Calculated properties

When the (100) surface of LaPd2Ga (Pnma) is calculated with DFT-PBEsol, the work function is 2.68 eV.
When PbAl2S4 (Cccm) is calculated with the study of doping limits (r2SCAN, against HSE06's band edges), the n-type doping limit below the conduction-band bottom is 0.81 eV, the p-type doping limit above the valence-band top is 1.08 eV and the higher doping limit is 1.08 eV.